{"formula": "Y₆SeO₁₂", "sg": "R3̄, #148", "case": "Nd at the Y position (Nd_Y), chemical potential limit: equilibrium with host decomposition phases", "xc": "r2SCAN with HSE06 band edges", "remark": "further charges may be stable", "formation energy with Fermi level at valence band top (charge 0) [eV]": 0.60}
{"formula": "Ruddlesden–Popper Ba₃Sn₂O₇", "case": "Sn-on-Ba antisite defect (Sn_Ba), 4e site at (0, 0, 0.19), most favorable growth conditions for the defect", "xc": "r2SCAN with HSE06 band edges", "remark": "further charges may be stable", "formation energy with Fermi level in mid gap [eV]": 1.27}